First-principles data

crystal & space group & theory & enthalpy of formation [eV/atom] \\
\hline
LaPdGa₃ & I4mm & r2SCAN & -0.8 \\
Sr₃In₂P₄ & C2/c & r2SCAN+rVV10 & -1.0 \\
Sr3Mn2IrO9 & P-3m1 & r2SCAN+U & -2.3 \\
Rb₂TeS₂ & Cmc2₁ & r2SCAN+rVV10 & -1.0 \\
HfZn2Ge2 & Cmcm & r2SCAN & -0.3 \\
Fe₉Ir₃B₄ & Pm & r2SCAN & -0.2 \\
Ta₂WTe₄Se₂ & P3m1 & r2SCAN+rVV10 & -0.4 \\
Sr₂CuRh₃O₈ & Cm & r2SCAN+U & -1.6 \\
CaYCuS3 & P21/m & r2SCAN & -1.9 \\
ThCoBi & F4̄3m & r2SCAN & -0.4 \\
CsCaCrF₆ & Imma & r2SCAN+U & -3.5 \\
Y₆ScTe₈ & Fm3̄m & r2SCAN+rVV10 & -1.6 \\
CoRu₂O₆ & Cmmm & r2SCAN+U & -1.2 \\
PtAu₂Sn₂Ge₂ & C2/m & r2SCAN & -0.2 \\
NaLiMn₂Br₆ & R3 & r2SCAN+U+rVV10 & -1.4 \\
BaAcPuO₆ & P3̄1c & r2SCAN & -3.0 \\
Sc₂Ti₃TaN₆ & C2/m & r2SCAN & -1.9 \\
GaAlSb₂ & R3m & r2SCAN+rVV10 & -0.2 \\
MnCo4 & I4/m & r2SCAN & 0.0 \\
IrZn₂ & Cmcm & r2SCAN & -0.3 \\
MgTi₂Se₄ & C2/m & r2SCAN & -1.4 \\
BaAg2NpBr8 & P-1 & r2SCAN+U & -1.4 \\
V₄Mo₃Al & P4/mmm & r2SCAN & -0.2 \\
KPb2YI8 & P2/m & r2SCAN+rVV10 & -1.1 \\